| Compound | Space group | Method | Crystallographic density D_x [g/cc] | Energy relative to competing phases [meV atom⁻¹] | E_coh per atom [eV per atom] | N(E_F) [per eV per atom] |
|---|---|---|---|---|---|---|
| Zr2GeAsTe2 | P-4m2, No. 115 | r²SCAN+rVV10 | 6.84 | 16 | 4.99 | 0.25 |